Simulation summary

formula; symmetry; case; functional; largest Hf–ligand distance in the first coordination shell [Å]; ε⊥ (normal to the (001) plane) [%]
HfO2; Pca2_1; +2% biaxial strain parallel to (001); PBE; 2.373; -0.967